Computed values

We ran r²SCAN on BN in P63mc (wurtzite structure, in shear on (0001) along [1-100], other stresses relaxed) and found that its stiffness of the softest long-wavelength acoustic wave (at 17.5% shear strain) is 240.5 GPa and its stiffness of the softest long-wavelength acoustic wave (at 24.5% shear strain) is 126.9 GPa.
We ran r²SCAN on Ru in Fm-3m (in uniaxial strain normal to (100), lateral lattice held) (remark: run without spin, though a magnetic state lies lower at the highest stress) and found that its stiffness of the softest long-wavelength acoustic wave (at 6% tensile strain) is 110.8 GPa.
When GeTe in #160 (polar rhombohedral structure, in uniaxial strain normal to (0001), lateral lattice held) is calculated with r²SCAN, the stiffness of the softest long-wavelength acoustic wave (at 13.5% tensile strain) is 0.1 GPa.
We ran r²SCAN on BeO in #186 (B4 structure, fully relaxed (pure) shear in the (0001)[2-1-10] system) and found that its stiffness of the softest long-wavelength acoustic wave (at 28% shear strain) is 23.7 GPa.
We ran r²SCAN on BAs in #216 (uniaxial strain ⊥ (111), zero transverse strain) and found that its stiffness of the softest long-wavelength acoustic wave (at 12% tensile strain) is 70.3 GPa.
We ran r²SCAN on Mo3Si in Pm-3n (Cr3Si-type structure, in tension along [110], other stresses relaxed) (remark: past the first instability in r2SCAN) and found that its stiffness of the softest long-wavelength acoustic wave (at 20% tensile strain) is 22.0 GPa.
When CoAl in #221 (uniaxial strain ⊥ (110), zero transverse strain) is calculated with r²SCAN (remark: run without spin, though a magnetic state lies lower at the highest stress), the stiffness of the softest long-wavelength acoustic wave (at 12% tensile strain) is 11.1 GPa.
When BP in #216 (pure shear stress on the (111) plane in the [-1-12] direction) is calculated with r²SCAN, the stiffness of the softest long-wavelength acoustic wave (at 24.5% shear strain) is 30.5 GPa.
When CdS in #186 (WZ, [10-10] tension, other σ_ij = 0) is calculated with r²SCAN, the stiffness of the softest long-wavelength acoustic wave (at 19.4% tensile strain) is 3.3 GPa.
We ran r²SCAN on NbAl3 in #139 (D0₂₂-type, tensile strain along [100] with all other stress components relaxed) and found that its stiffness of the softest long-wavelength acoustic wave (at 10% tensile strain) is 56.7 GPa and its stiffness of the softest long-wavelength acoustic wave (at 12.5% tensile strain) is 38.8 GPa.
When Co in #194 (uniaxial tension along [0001] superimposed on a constant hydrostatic tensile stress of 2 GPa, other stress components relaxed, stress and strain relative to the hydrostatic state) is calculated with PBEsol (remark: past the first instability in PBEsol), the stiffness of the softest long-wavelength acoustic wave (at 12.5% tensile strain) is 33.6 GPa and the stiffness of the softest long-wavelength acoustic wave (at 20% tensile strain) is -1.2 GPa.
When HfSi2 in #63 (C49 structure, axes c < a < b, in shear on (010) along [001], other stresses relaxed) is calculated with r²SCAN, the stiffness of the softest long-wavelength acoustic wave (at 17.5% shear strain) is 0.6 GPa.
We ran r²SCAN on PtCoO2 in #166 (delafossite-type structure, tensile loading along [10-10], lateral and shear stresses relaxed to zero) and found that its stiffness of the softest long-wavelength acoustic wave (at 17.5% tensile strain) is 35.4 GPa.